Simulation summary

DFT (r2SCAN) predicts that Cu2Sb-type manganese aluminum germanide has a density of 5.77 g/cm³, an energy above competing phases of 19 meV/atom, a cohesive energy of 3.76 eV/atom and a states at Fermi level of 0.31 per eV per atom. Experimentally, MnAlGe (P4/nmm) has a density of 5.65 g/cm³ (tetragonal).